DFT results

When one Mn atom on a free-standing trigonal-prismatic (1H) MoTe2 monolayer missing one Te atom from its upper face (adsorbed state reached from the upper face, periodic substrate layer of 62 atoms) is calculated with r²SCAN+rVV10, the highest filled level relative to the vacuum (on the atom's side) is -4.97 eV and the lowest empty level relative to the vacuum (on the atom's side) is -3.96 eV.
We ran transition-state theory on rev-vdW-DF2//r²SCAN+rVV10 on the etch step (*O)Si(CH3)3 + H2O(g) → (*O)Si(CH3)2(OH) + CH4(g) (H2O replacing CH3) on trimethylsilyl-passivated SiO2 (101) surface (α-cristobalite model) with 2.4 ≡Si-O-SiMe3 and 2.4 OH per nm² (1.63 nm² supercell) (remark: r2SCAN+rVV10 missed its lab check on barriers) and found that its log10 of the rate of crossing the barrier in s⁻¹ (from the gas at 1 Torr, per free site, 250 °C) is -12.6, its log10 of the rate of crossing the barrier in s⁻¹ (from the gas at 1 Torr, per free site, 600 °C) is -6.7, its log10 of the rate constant of crossing the barrier in s⁻¹ (from the adsorbed state, 25 °C) is -23.8, its log10 of the rate constant of crossing the barrier in s⁻¹ (from the adsorbed state, 250 °C) is -8.2 and its log10 of the rate constant of crossing the barrier in s⁻¹ (from the adsorbed state, 600 °C) is 0.1.
We ran transition-state theory on rev-vdW-DF2//r²SCAN+rVV10 on bis(2,4-dimethylpentadienyl)ruthenium adsorbed on a full inhibitor layer of aniline (bound by aniline → C6H6N* + ½ H2; 1.9 per nm²) on Ru (0001), bare (1.57 nm² supercell, gas pressure 10 Pa) (remark: not checked against measurements; with estimated vibrations) and found that its log10 of the equilibrium fractional coverage by the intact molecule, ignoring reactions (250 °C) is -7.1.
We ran HSE06 on r²SCAN+rVV10 geometries on a free-standing (100) slab of antipolar orthorhombic (Pbca) HfO2 with 6 cation layers (both surfaces with 1 × (2 Cl in place of one O) per 26 Å² cell each, indexed to a 10.0 Å × 5.2 Å × 5.0 Å cell) (remark: not checked against measurements; the k-mesh can miss a band edge) and found that its electron affinity (from the bulk band edge, mean of both faces) is 3.73 eV.
We ran r²SCAN with HSE06 band edges on Ag_i in alpha-Al2O3 (at the chemical-potential limit giving the lowest formation energy, Δμ(Ag) = 0 eV (elemental reference)) (remark: a lower state may be missing; the guest may have taken a host atom's site; an unsure finite-size correction; not checked against measurements) and found that its formation energy with Fermi level at valence band top (charge +4) is -0.01 eV and its formation energy with Fermi level at valence band top (charge +3) is 0.57 eV.
We ran HSE06 ΔSCF on r²SCAN geometries on a C_Si-H_i pair in beta-Si3N4 (charge +1, atom: C with 3 N at 1.37 to 1.41 Å, part of the defect) (remark: such values missed their lab check) and found that its core-level C 1s binding-energy shift (relative to C on Si's site at charge 0) is 0.25 eV.
When the gas-phase reaction SiMe3(O2CH) → SiMe3 + O2CH is calculated with PBE0-D3(BJ) (remark: not checked against measurements), the bond dissociation enthalpy at 298 K is 488.0 kJ/mol and the reaction entropy at 298 K and 1 bar is 175 J/(mol K).
We ran LAK on r²SCAN geometries on a Ga atom (bonded to 4 O; 3.25 Å from the defect) at an O vacancy (charge +2; the missing O was bonded to 1 In, 1 Ga and 2 Zn; nearest metals Zn at 1.8 Å, Zn at 1.8 Å, Ga at 2.7 Å, In at 3.0 Å and Zn at 3.0 Å) in InGaZnO4 quenched into the amorphous state at 3 K ps⁻¹ (remark: such values missed their lab check; a learned potential made the glass; includes a lasting rearrangement of the glass; the sign means little, as η is near 1) and found that its quadrupole coupling C_Q of ⁷¹Ga is 5.9 MHz.
We ran ωB97M-V//ωB97X-D3(BJ) on gaseous Rh(NMe3) (name: (trimethylamine)rhodium) (remark: not checked against measurements; a ground state's spin is unsure) and found that its adiabatic ionization energy is 5.66 eV.
When the removal of one surface atom as SiF(g) on Si(100)-(2×1), with one H on each dimer atom, after replacing 1.7 H per nm² by F (1.18 nm² cell) is calculated with r²SCAN+rVV10 (remark: not checked against measurements; an upper bound), the removal energy (at the easiest site found, with any ligands taken from the surface) is 6.25 eV.
We ran r²SCAN+rVV10 on an individual Hf atom on the (110) surface of Mo and found that its distance to the nearest Mo atom (at its lowest site) is 2.61 Å, its height above the clean surface's outermost atom (at its lowest site) is 2.05 Å, its Bader charge (at its lowest site) is 0.69 e and its magnitude of its Hirshfeld spin moment (at its lowest site) is 0.42 μB.
We ran HSE06 on r²SCAN geometries on an O atom (neighbours Ga at 1.82 Å (which has 3 O), Ga at 1.93 Å (5 O), Ga at 1.96 Å (6 O); 3.02 Å from the defect) at an O vacancy (charge +1; the missing O was bonded to 2 Ga; nearest metals Ga at 1.8 Å, Ga at 1.9 Å, Ga at 2.6 Å, Ga at 3.6 Å and Ga at 3.6 Å) in Ga2O3 with an amorphous structure (remark: a learned potential made the glass; the structure isn't a minimum in HSE06; this form is never the stable one in HSE06) and found that its net s spin on the atom (in its PAW sphere) is 0.005 electrons and its net p spin on the atom (in its PAW sphere) is 0.099 electrons.
We ran r²SCAN+rVV10 on rescaled rev-vdW-DF2 geometries on the Si-terminated IrSi(011) surface with one Si atom at 1.5 Å depth replaced by Sn (indexed with b < a < c) (remark: the same calculation in rev-vdW-DF2 missed its lab check on pure metals; metastable, as the impurity lies lower away from the site) and found that its substitution energy (Sn taken from solid α-Sn, Si returned to solid Si) is 1.77 eV.
We ran DFT (PBEsol) on P at the coincidence interface of Cu(111) with Ta-terminated WC-type TaN(0001) (one solute atom per 0.66 nm², matched at 4:3 surface cells, rotated by 30°, TaN strained by -0.6% and -0.6%) (remark: the same calculation in r2SCAN missed its lab check; an idealized interface, with no sites tried inside the TaN; the conductor would break within itself first) and found that its Rice-Wang change in the work of separation per solute atom (negative if embrittling) (solute on the Cu fracture surface) is -0.15 eV.
When interstitial N in IrAl in Pm-3m is calculated with PBEsol + defect scattering theory (remark: not checked against measurements; may not be converged with the cell's size; spin-orbit coupling would change it), the residual resistivity in the dilute limit is 41.1 μΩ cm per at.%.
We ran rev-vdW-DF2 on RhCl(CO)2 adsorbed on Rh(111) with a precoverage of 6.0 CH3 nm⁻² (supercell area of 1.01 nm²) (remark: this method missed its lab check on clean surfaces; the search may have missed a lower arrangement of the layer) and found that its adsorption energy (negative if bound) is -3.12 eV and its change in adsorption energy from the clean surface (positive if weaker) is 0.45 eV.